{"formula": "clean (100) surface of germanium with p(2×2) ordering of buckled dimers", "case": "surface Ge atom (bonded to 3 Ge, and to O of the adsorbate; 0.6 Å below the adsorbate-free surface's top heavy atom; one of 2 alike) beside intact adsorbed O3, 0.78 nm⁻² coverage", "xc": "r2SCAN on r2SCAN+rVV10 geometries", "remark": "at best metastable, as a reacted form is lower", "Bader charge on Ge in the ground state [e]": 0.51, "final-state partial charge on Ge from Bader analysis, including the charge of the core hole [e]": 0.30, "initial-state Ge 3d5/2 CLS range over like atoms (max − min) [eV]": 0.19}
{"formula": "bare Si0.5Ge0.5(100), with buckled dimers (p(2×2))", "case": "surface Ge atom (bonded to 2 Ge and Si, and to W of the adsorbate; 0.5 Å below the adsorbate-free surface's top heavy atom) beside reacted WF6 (split into F5W (on Ge and Si) and F (on Si)), coverage 0.82 per nm²", "xc": "r2SCAN on r2SCAN+rVV10 geometries", "remark": "one random arrangement of the alloy; other products may be lower", "Bader charge on Ge in the ground state [e]": -0.10}